Calculated properties

Pa5SiSb3 (P63/mcm, No. 193) by r2SCAN+rVV10 (remark: the magnetic order is undecided) -> maximum on-site magnetic moment 0.45 μB, magnetization 0.07 T, absolute value of the spin polarization at E_F 13 %, energy change from FM to the most stable non-FM ordering 2.3 meV per magnetic atom
holmium zirconium oxide HoZrO3 (Pnma, No. 62) by r2SCAN (remark: 4f moments left out) -> maximum on-site magnetic moment 0.21 μB, magnetization 0.00 T, energy change from FM to the most stable non-FM ordering -48 meV per magnetic atom
sodium zirconium telluride NaZr2Te3 (R3m, No. 160) by r2SCAN (remark: the magnetic order is undecided) -> maximum on-site magnetic moment 0.09 μB, magnetization 0.02 T, absolute value of the spin polarization at E_F 57 %, energy change from FM to the most stable non-FM ordering 1 meV per magnetic atom
Fe3Al (Fm-3m) by r2SCAN -> maximum on-site magnetic moment 2.64 μB, magnetization 1.79 T, absolute value of the spin polarization at E_F 71 %, energy change from FM to the most stable non-FM ordering 121 meV per magnetic atom [measured: ordered moment = 1.46 μB (D03, for Fe, 298 K, A site, neutron diffraction), saturation magnetisation = 1.4 T]
Sc2Mg6SnC (P3m1) by r2SCAN -> maximum on-site magnetic moment 0.10 μB, magnetization 0.03 T, absolute value of the spin polarization at E_F 5 %
PaRuSn intermetallic (F-43m, No. 216) by r2SCAN (remark: the magnetic order is undecided) -> maximum on-site magnetic moment 0.22 μB, magnetization 0.11 T, absolute value of the spin polarization at E_F 26 %, energy change from FM to the most stable non-FM ordering 2 meV per magnetic atom
thorium manganese germanide ThMn2Ge2 (I4/mmm, No. 139) by r2SCAN -> maximum on-site magnetic moment 3.60 μB, magnetization 0.00 T, absolute value of the spin polarization at E_F 0.0 %, energy change from FM to the most stable non-FM ordering -135 meV per magnetic atom [measured: ThMn2Ge2 (phase not stated): ordered moment = 1.8 μB (for Mn, 80 K, approximate, common to the compound series, neutron diffraction)]
cubic Rb2KFeF6 by r2SCAN+U (remark: the magnetic order is undecided) -> maximum on-site magnetic moment 4.09 μB, magnetization 0.33 T, energy change from FM to the most stable non-FM ordering 0.0 meV per magnetic atom
Tc3Mn intermetallic (Pm-3m, No. 221) by r2SCAN -> maximum on-site magnetic moment 3.00 μB, magnetization 0.00 T, absolute value of the spin polarization at E_F 0.0 %, energy change from FM to the most stable non-FM ordering -53.1 meV per magnetic atom
lanthanum bromide La2Br (P-3m1, No. 164) by r2SCAN+rVV10 -> maximum on-site magnetic moment 0.27 μB, magnetization 0.08 T, absolute value of the spin polarization at E_F 11 %, energy change from FM to the most stable non-FM ordering 14.2 meV per magnetic atom
ThOs2Al (R-3m) by r2SCAN (remark: the magnetic order is undecided) -> maximum on-site magnetic moment 0.57 μB, magnetization 0.20 T, absolute value of the spin polarization at E_F 2 %, energy change from FM to the most stable non-FM ordering 1 meV per magnetic atom
Rb8Ag2PbBi5 (P1) by r2SCAN+rVV10 -> maximum on-site magnetic moment 0.12 μB, magnetization 0.01 T, absolute value of the spin polarization at E_F 70 %, energy change from FM to the most stable non-FM ordering 10.9 meV per magnetic atom
molybdenum cobalt gallium boride Mo2CoGa2B2 (Cmmm, No. 65) by r2SCAN (remark: the magnetic order is undecided) -> maximum on-site magnetic moment 0.79 μB, magnetization 0.07 T, absolute value of the spin polarization at E_F 3 %, energy change from FM to the most stable non-FM ordering 1 meV per magnetic atom
zirconium rhenium antimonide Zr6ReSb2 (P-62m, No. 189) by r2SCAN (remark: the magnetic order is undecided) -> maximum on-site magnetic moment 0.10 μB, magnetization 0.04 T, absolute value of the spin polarization at E_F 26 %, energy change from FM to the most stable non-FM ordering 2.6 meV per magnetic atom
calcium technetium silicide CaTcSi (P4/nmm, No. 129) by r2SCAN+rVV10 (remark: the magnetic order is undecided) -> maximum on-site magnetic moment 0.72 μB, magnetization 0.00 T, absolute value of the spin polarization at E_F 0.0 %, energy change from FM to the most stable non-FM ordering -1 meV per magnetic atom
W2O3Br4 (C2/m) by r2SCAN (remark: the magnetic order is undecided) -> maximum on-site magnetic moment 0.31 μB, magnetization 0.09 T, absolute value of the spin polarization at E_F 62 %, energy change from FM to the most stable non-FM ordering 3 meV per magnetic atom
cesium lithium iron chloride Cs2LiFeCl6 (Fm-3m, No. 225) by r2SCAN+rVV10 -> maximum on-site magnetic moment 4.00 μB, magnetization 0.00 T, energy change from FM to the most stable non-FM ordering -10 meV per magnetic atom
Nb2CN (P-6m2, No. 187) by r2SCAN+rVV10 -> maximum on-site magnetic moment 0.03 μB, magnetization 0.04 T, absolute value of the spin polarization at E_F 6 %
CaMnZnP2 (P3m1) by r2SCAN -> maximum on-site magnetic moment 3.88 μB, magnetization 0.00 T, energy change from FM to the most stable non-FM ordering -204 meV per magnetic atom
NiThF6 (R-3) by r2SCAN+U (remark: the magnetic order is undecided) -> maximum on-site magnetic moment 1.74 μB, magnetization 0.26 T, energy change from FM to the most stable non-FM ordering 0.0 meV per magnetic atom
LaHCl (P4/nmm) by r2SCAN -> maximum on-site magnetic moment 0.16 μB, magnetization 0.00 T, absolute value of the spin polarization at E_F 0.0 %, energy change from FM to the most stable non-FM ordering -5 meV per magnetic atom
ruthenium palladium platinum phosphide RuPd6Pt9P2 (C2/m, No. 12) by r2SCAN (remark: the magnetic order is undecided) -> maximum on-site magnetic moment 1.59 μB, magnetization 0.10 T, absolute value of the spin polarization at E_F 5 %, energy change from FM to the most stable non-FM ordering 1 meV per magnetic atom
lithium chloride LiCl2 (P42/mnm, No. 136) by r2SCAN+rVV10 -> maximum on-site magnetic moment 0.40 μB, magnetization 0.17 T, energy change from FM to the most stable non-FM ordering 2.9 meV per magnetic atom
lithium iron oxide Li2FeO3 (C2/m, No. 12) by r2SCAN+U -> maximum on-site magnetic moment 3.35 μB, magnetization 0.00 T, absolute value of the spin polarization at E_F 0.0 %, energy change from FM to the most stable non-FM ordering -14 meV per magnetic atom